When CsGaTe2 (C2/c, #15) (gap: HSE06, wavelength: 248, period: 100, width: 30, height: 150) is calculated with Meep, on r2SCAN with the gap of HSE06, the wire-grid polarizer extinction ratio at 248 nm is 44.4 dB and the transmittance of the wire-grid polariser at a wavelength of 248 nm is 41 %.

We ran r2SCAN meta-GGA on Ga3SiAs3 (R3) (no spin) and found that its cell volume per atom is 22 Å³ per atom.